Compound	Symmetry	System	Method	Surface energy per unit area [J/m²]
SrNiO3	P63mc	(10-10) surface, 9.3 Å film	DFT-HSE06	0.6